Calculated properties

| formula | space group | system | functional | remark | result |
|---|---|---|---|---|---|
| monoclinic zirconia | P2₁/c | Nb substituting for Zr (Nb_Zr), charge +1, atom: Zr with 7 O at 2.05 to 2.24 Å, 3.9 Å from the defect | r2SCAN ΔSCF | such values missed their lab check, which had only other elements | Zr 3d core-electron binding energy shift (ΔCEBE) relative to the pristine lattice 0.26 eV; Zr 3d initial-state CLS vs. defect-free bulk 0.27 eV; final-state contribution to the Zr 3d core-level shift relative to the perfect crystal -0.01 eV |
| orthorhombic Hf₀.₅Zr₀.₅O₂(100) film on an amorphous SiO₂ substrate | - | Zr atom (bonded to 7 O at 2.06 to 2.39 Å and 1 H at 2.15 Å; bonded to the added H; 6.1 Å into the orthorhombic Hf0.5Zr0.5O2 from the interface) at interstitial H (charge -1; 4.1 Å into the orthorhombic Hf0.5Zr0.5O2 from the interface) in a stack | HSE06 ΔSCF | atoms' shifts narrowly missed their lab check; one small model of the interface; the alloy is an ordered stand-in | core-level Zr 3d binding-energy shift (relative to the mean line inside the orthorhombic Hf0.5Zr0.5O2 without the defect) -0.16 eV |
| amorphous ZrO2 on amorphous Al2O3 | - | Zr atom (bonded to 6 O at 1.98 to 2.23 Å; 2.8 Å from the defect's centre; 1.1 Å into the amorphous ZrO2 from the interface) at interstitial H (charge +1; at the interface) in a stack | r2SCAN ΔSCF on HSE06 geometries | atoms' shifts narrowly missed their lab check; one small model of the interface | Zr 3d binding energy shift relative to the average inside the defect-free amorphous ZrO₂ 0.51 eV |
| baddeleyite-type hafnium oxide | - | Zr substituting for Hf adjacent to an O vacancy defect (Zr_Hf–Vac_O), charge +2, on the O site with 3 Hf at 2.04 to 2.14 Å, atom: Zr with 6 O at 2.03 to 2.21 Å, part of the defect | HSE06 ΔSCF on r2SCAN geometries | such values missed their lab check, which had only other elements | Zr 3d XPS chemical shift vs. Zr on the Hf site (q = 0) 0.63 eV |
| HZO | Pc | C substituting for O adjacent to H in an interstitial position (C_O–Hᵢ), polar orthorhombic phase, Hf and Zr in alternate (001) planes, charge +1, on the O site with 2 Zr at 2.04 to 2.16 Å and 1 Hf at 2.13 Å, atom: Zr with 6 O at 2.03 to 2.27 Å and 1 C at 2.12 Å, 2.1 Å from the defect | r2SCAN ΔSCF | such values missed their lab check, which had only other elements | Zr 3d core-electron binding energy shift (ΔCEBE) relative to the pristine lattice -0.80 eV; Zr 3d initial-state CLS vs. defect-free bulk -0.64 eV; final-state contribution to the Zr 3d core-level shift relative to the perfect crystal -0.16 eV |